2H-silicon carbide in P63mc, (11-20) face, 6.2 Å film, hydrogen-capped by PBE+D3(BJ) -> ionization energy 5.29 eV